Computed values

According to GGA-PBEsol, MoZr2Ta2P5 (P-6m2) has a mean density of states in a window of roughly ±0.2 eV centred on EF of 0.590 states/eV per atom, a G_Hill of 103.8 GPa, a Young's modulus (Voigt–Reuss–Hill average) of 261.4 GPa, a c11 of 253.9 GPa, a c12 of 112.4 GPa and a c13 of 140.3 GPa.
According to LDA, Tl2MoCl6 (Fm-3m) has a mean density of states in a window of roughly ±0.2 eV centred on EF of 0.611 states/eV per atom, a spin polarization P close to the Fermi level of 99.97 % and a largest on-site spin moment of 1.511 μB.
According to MS-B86bl, D022 niobium trialuminide has a mean density of states in a window of roughly ±0.2 eV centred on EF of 0.156 states/eV per atom and a mean Fermi speed of 2.857 10⁵ m/s.
At the PBEsol+SOC level, SnAgY (F-43m) shows a mean density of states in a window of roughly ±0.2 eV centred on EF of 0.136 states/eV per atom.
According to r²SCAN, Cu2AuIn2 (P3m1) has a mean density of states in a window of roughly ±0.2 eV centred on EF of 0.248 states/eV per atom, an orientationally averaged unscreened plasma frequency of 6.875 eV, an unscreened plasma energy in the basal plane of 7.378 eV, a ħω_p,c of 5.739 eV, a directionally averaged resistivity–mean free path product of 12.22 10⁻¹⁶ Ω m² and an in-plane ρλ product of 10.97 10⁻¹⁶ Ω m².
According to r²SCAN, RuCa2N2 (I4/mmm) (remark: doubtful) has a mean density of states in a window of roughly ±0.2 eV centred on EF of 0.427 states/eV per atom.
According to r²SCAN, AgRh2V (Ama2) has a mean density of states in a window of roughly ±0.2 eV centred on EF of 0.595 states/eV per atom.
At the N12 level, ordered Sn0.375Ge0.625 (Cm) shows a mean density of states in a window of roughly ±0.2 eV centred on EF of 0.059 states/eV per atom.
At the HSE level, Ta6O (C2/m) (+1.2% biaxial strain in the (001) plane) shows a mean density of states in a window of roughly ±0.2 eV centred on EF of 0.403 states/eV per atom, an E_strained − E_unstrained of 4.732 meV/atom and a mean biaxial stress (tension positive) of 3.890 GPa.
According to r²SCAN, CoLaSi (P4/nmm) (on the lattice of YCoSi) has a mean density of states in a window of roughly ±0.2 eV centred on EF of 0.627 states/eV per atom.
According to LDA, Al3NiMo2 (R-3m) has a mean density of states in a window of roughly ±0.2 eV centred on EF of 0.488 states/eV per atom.
At the HSEsol level, GaRh2Mn (Fm-3m) (+0.75% uniaxial strain along [001]) shows a mean density of states in a window of roughly ±0.2 eV centred on EF of 0.282 states/eV per atom, a spin polarization P close to the Fermi level of 12.77 %, a largest on-site spin moment of 4.162 μB, an E_strained − E_unstrained of 0.458 meV/atom and a uniaxial stress (tension positive) of 1.510 GPa.
At the MS-PBEl level, VTiHfN3 (P3m1) shows a mean density of states in a window of roughly ±0.2 eV centred on EF of 0.492 states/eV per atom.
According to rVV10+SOC, ordered Mn3Al0.5Ga0.5N (Fm-3m) has a mean density of states in a window of roughly ±0.2 eV centred on EF of 0.997 states/eV per atom, a largest on-site spin moment of 1.298 μB and a largest magnitude of the atomic orbital moment μL of 0.039 μB.
According to r2SCAN+D3(BJ), TaBa2O4 (I4/mmm) (at 6 GPa) has a mean density of states in a window of roughly ±0.2 eV centred on EF of 0.280 states/eV per atom.
At the rev-vdW-DF2 level, Ag5Rb (P6/mmm) (remark: doubtful) shows a mean density of states in a window of roughly ±0.2 eV centred on EF of 0.250 states/eV per atom.
According to optB88-vdW, Ir5Cr (Cmmm) (on the lattice of CrCu5) has a mean density of states in a window of roughly ±0.2 eV centred on EF of 0.764 states/eV per atom.
At the r²SCAN level, Heusler AlNi2Ta (on the lattice of TaNi2Ga) shows a mean density of states in a window of roughly ±0.2 eV centred on EF of 0.536 states/eV per atom, a mean Fermi speed of 3.778 10⁵ m/s and a largest on-site spin moment of 0.000 μB.
At the r²SCAN level, In4BP4Sb (R3m) (at 3 GPa) (remark: doubtful) shows a mean density of states in a window of roughly ±0.2 eV centred on EF of 0.088 states/eV per atom.
According to AM05, Ta2Co3Cu (R-3m) has a mean density of states in a window of roughly ±0.2 eV centred on EF of 1.064 states/eV per atom.
At the r2SCAN+SOC level, Mo5Nb3 (P-4m2) shows a mean density of states in a window of roughly ±0.2 eV centred on EF of 0.523 states/eV per atom.
At the LDA level, HfAl7 (Fm-3m) shows a mean density of states in a window of roughly ±0.2 eV centred on EF of 0.538 states/eV per atom.
According to MS-B86bl, GaCuMg4 (I422) (+3% biaxial strain in the (100) plane) has a mean density of states in a window of roughly ±0.2 eV centred on EF of 0.353 states/eV per atom, an E_strained − E_unstrained of 3.728 meV/atom and a mean biaxial stress (tension positive) of 1.241 GPa.
At the LDA level, InZn3Zr4 (P4/mmm) (on the lattice of Zr4Au3In) shows a mean density of states in a window of roughly ±0.2 eV centred on EF of 0.883 states/eV per atom.